We ran r²SCAN on ordered Y-for-Al substitution (1 per 8 Al sites) in AlN (space group P63mc, No. 186) (wurtzite structure, neutral Al7YN8 cell of symmetry P3m1, in shear on (10-10) along [-12-10], other stresses relaxed) and found that its Cauchy shear stress τ under 1.4% shear deformation is 1.30 GPa, its Cauchy shear stress τ under 3.5% shear deformation is 3.22 GPa, its Cauchy shear stress τ under 7% shear deformation is 6.11 GPa, its Cauchy shear stress τ under 10.5% shear deformation is 8.53 GPa, its Cauchy shear stress τ under 14% shear deformation is 10.4 GPa and its Cauchy shear stress τ under 17.5% shear deformation is 11.9 GPa.